At the N12 level, MoRuAu in Fmm2 shows a volume per atom of 16 A^3/atom.
According to rVV10, Hf2TeSeS8 in P-1 has a formation energy of -0.8 eV per atom.